First-principles data

Q: What does r2SCAN+rVV10 give for an As interstitial in cubic ordered Mg0.75Cd0.25Te (P-43m, cubic) (an ordered alloy)?
A: The QTAIM charge of the As atom with the defect in the +1 charge state is -0.18 e, the QTAIM charge of the As atom with the defect in the 0 charge state is -0.69 e and the QTAIM charge of the As atom with the defect in the -1 charge state is -1.04 e.

Q: What does r2SCAN meta-GGA give for an As interstitial in polar orthorhombic ZrO2 (remark: the guest may have taken a host atom's site; this charge state isn't settled)?
A: The QTAIM charge of the As atom with the defect in the -5 charge state is -1.29 e.

Task: estimate the r2SCAN+rVV10 result for an As-on-Sb substitution in monoclinic BiSbTe3 (P2/m, monoclinic) (an ordered alloy).
Answer: QTAIM charge of the As atom with the defect in the 0 charge state 0.22 e